According to r²SCAN-D4//ωB97X-D3(BJ), the gas-phase dissociation HfCp(NH2) → Hf(NH2) + Cp (remark: not checked against measurements) has a bond dissociation energy (BDE) at 0 K of 4.32 eV.
According to LAK on r²SCAN geometries, an O atom (neighbours Zn at 1.99 Å (which has 3 O), Zn at 2.12 Å (5 O), Zn at 2.15 Å (4 O), Zn at 2.21 Å (4 O), In at 2.25 Å (6 O); 2.54 Å from the defect) at an O vacancy (charge +1; the missing O was bonded to 4 Zn; nearest metals Zn at 1.8 Å, Zn at 1.9 Å, Zn at 2.0 Å, Zn at 2.5 Å and Zn at 3.2 Å) in a-InZnO (In:Zn = 1:5) (remark: not checked against measurements; a learned potential made the glass; this form is never the stable one in HSE06) has a ¹⁷O isotropic hyperfine coupling constant of -25.3 MHz, a smallest-magnitude principal value of the ¹⁷O hyperfine tensor of -18.0 MHz, a ¹⁷O hyperfine principal value (intermediate in magnitude) of -18.3 MHz and a largest-magnitude ¹⁷O A-tensor principal component of -39.6 MHz.